When AgB3O5 (No. 33) is calculated with r2SCAN shifted to the HSE06 gap, the n (E ∥ a, λ = 589 nm) is 1.80, the index of refraction along b at a wavelength of 589 nm is 1.80 and the refractive index n in the crystallographic c direction at λ = 589 nm is 1.76.